Calculated properties

According to PW6B95-D3(BJ)//ωB97X-D3(BJ), the gas-phase proton-transfer reaction HfF4 + CH3CH2OH → Hf(CH3CH2O)F3 + HF (remark: the same calculation in ωB97M-V missed its lab check on transition metals' reaction enthalpies) has a ΔH_r(T = 298 K) of 25.8 kJ/mol.
According to PW6B95-D3(BJ)//ωB97X-D3(BJ), the gas-phase proton-transfer reaction Al(CH3)2Cl + CH3CH2OH → Al(CH3CH2O)(CH3)Cl + CH4 has a ΔH_r(T = 298 K) of -142.4 kJ/mol.
At the ωB97M-V//ωB97X-D3(BJ) level, the gas-phase protolysis ScCp2Cl + CH3OH → Sc(CH3O)CpCl + CpH (remark: this method missed its lab check on transition metals' reaction enthalpies) shows a ΔH_r(T = 298 K) of 31.6 kJ/mol, a ΔG_rxn (100 °C, 1 bar) of 23.8 kJ/mol, a ΔG_rxn (200 °C, 1 bar) of 22.5 kJ/mol, a ΔG_rxn (300 °C, 1 bar) of 21.3 kJ/mol and a ΔG_rxn (400 °C, 1 bar) of 20.3 kJ/mol.
At the PBE0-D3(BJ)//ωB97X-D3(BJ) level, the gas-phase protolysis Ir(Me-amd)(CO)2 + HCOOH → Ir(HCOO)(CO)2 + HMe-amd (HMe-amd: N,N'-dimethylacetamidine, Me-amd: N,N'-dimethylacetamidinate) (remark: the same calculation in ωB97M-V missed its lab check on transition metals' reaction enthalpies) shows a ΔH_r(T = 298 K) of 39.9 kJ/mol.
At the ωB97M-V//ωB97X-D3(BJ) level, the gas-phase protolysis Al(CH3CH(CH3)O)(CH3)2 + CH3OH → Al(CH3CH(CH3)O)(CH3O)(CH3) + CH4 shows a ΔH_r(T = 298 K) of -137.1 kJ/mol, a ΔG_rxn (100 °C, 1 bar) of -121.8 kJ/mol, a ΔG_rxn (200 °C, 1 bar) of -117.5 kJ/mol, a ΔG_rxn (300 °C, 1 bar) of -113.1 kJ/mol and a ΔG_rxn (400 °C, 1 bar) of -108.6 kJ/mol.
According to PW6B95-D3(BJ)//ωB97X-D3(BJ), the gas-phase abstraction Ru(cod)(CO)3 + OH → Ru(cyclo[CH2CH2CHCHCH2CHCHCH])(CO)3 + H2O (cod: 1,5-cyclooctadiene) (remark: the same calculation in ωB97M-V missed its lab check on transition metals' reaction enthalpies) has a ΔH_r(T = 298 K) of -143.7 kJ/mol.
At the r²SCAN-D4//ωB97X-D3(BJ) level, the gas-phase insertion NbH3Cp2 + SiCl2 → NbH2(SiHCl2)Cp2 (remark: the same calculation in ωB97M-V missed its lab check on transition metals' reaction enthalpies) shows a ΔH_r(T = 298 K) of -230.1 kJ/mol.
At the r²SCAN-D4//ωB97X-D3(BJ) level, the gas-phase protolysis Nb((CH3)3CN)(N(CH3)2)3 + CH3CH(CH3)OH → Nb(CH3CH(CH3)O)((CH3)3CN)(N(CH3)2)2 + HN(CH3)2 (remark: the same calculation in ωB97M-V missed its lab check on transition metals' reaction enthalpies) shows a ΔH_r(T = 298 K) of -64.7 kJ/mol.